First-principles data

Within PBEsol+SOC, the (111) face of thallium rhenium chloride (Tl2ReCl6) (space group Fm-3m, No. 225) (5.6 Å film) (remark: not the ground state) is found to have a largest atomic spin magnetic moment of 2.164 μ_B and a maximum absolute site-resolved orbital moment m_orb of 0.080 μ_B.